Computed values

- Ag3Au2 (C2/m): r²SCAN lattice constant a 9.122 Å, lattice constant b 4.126 Å, lattice constant c 6.433 Å, density 13.72 g/cm³, mean distance to the nearest neighbour 2.890 Å, β of the conventional cell 134.2 °
- BaMgSi (Pnma): r²SCAN lattice constant a 8.225 Å, lattice constant b 4.784 Å, lattice constant c 8.473 Å, density 3.780 g/cm³, mean distance to the nearest neighbour 3.014 Å [observed: BaMgSi (anti-PbFCl type, P4/nmm): density = 3.81 g/cm³ (directly measured density)]
- Sc2Fe3Ir (R-3m): PBEsol lattice constant a 4.842 Å, lattice constant c 12.57 Å, density 8.776 g/cm³, mean distance to the nearest neighbour 2.580 Å
- WMoTi4C4 (Pm), ε_biax = -1.5% in the (001) plane: r²SCAN lattice constant a 5.182 Å, lattice constant b 2.992 Å, lattice constant c 7.531 Å, density 7.588 g/cm³, mean distance to the nearest neighbour 2.100 Å, shortest distance from Ti to its first shell of neighbours 2.078 Å